Calculated properties

[r2SCAN+rVV10+SOC] T2-Ta5B2Si, neutral B antisite on the Si site, supercell of 32 atoms: electronic DOS in a window of about ±0.4 eV centered on the Fermi energy = 0.371 states/eV per atom
[r2SCAN+rVV10] RhCo5Pt2 intermetallic (#139), neutral Rh antisite on the Co site (next to 6 Co, 4 Pt and 2 Rh), supercell of 32 atoms: electronic DOS in a window of about ±0.4 eV centered on the Fermi energy = 0.879 states/eV per atom, spin polarisation near the Fermi level = -64.06 %, total magnetization of the cell = 46.88 Bohr magnetons, largest local magnetic moment (spin contribution) = 2.183 Bohr magnetons
[r2SCAN+SOC] hafnium zirconium titanium nitride (HfZr2Ti2N5) (#107), neutral Ti antisite on the Zr site (site 2 of 2), supercell of 50 atoms: electronic DOS in a window of about ±0.4 eV centered on the Fermi energy = 0.399 states/eV per atom
[HSE06] zirconium sulfide (Zr3S) (#1), neutral Zr-site vacancy (13-fold site), supercell of 32 atoms: electronic DOS in a window of about ±0.4 eV centered on the Fermi energy = 0.602 states/eV per atom
[PBEsol] zirconium nitride (Zr4N3) (#12), neutral N-site vacancy (site 2 of 2), supercell of 42 atoms: electronic DOS in a window of about ±0.4 eV centered on the Fermi energy = 0.404 states/eV per atom
[SOGGA] TiNb6Ga intermetallic (#38), substitutional Hf impurity at the Ti site, 1 out of 4: electronic DOS in a window of about ±0.4 eV centered on the Fermi energy = 1.045 states/eV per atom
[PBEsol] Ni3Au (I4/mmm): electronic DOS in a window of about ±0.4 eV centered on the Fermi energy = 1.515 states/eV per atom, spin polarisation near the Fermi level = -58.58 %, largest local magnetic moment (spin contribution) = 0.541 Bohr magnetons
[r2SCAN+rVV10] strontium lanthanum iron oxide (Sr2LaFe3O9) (#164), neutral Fe-site vacancy (site 1 of 2), supercell of 45 atoms: electronic DOS in a window of about ±0.4 eV centered on the Fermi energy = 0.148 states/eV per atom, spin polarisation near the Fermi level = 1.95 %, total magnetization of the cell = 30.63 Bohr magnetons, largest local magnetic moment (spin contribution) = 3.372 Bohr magnetons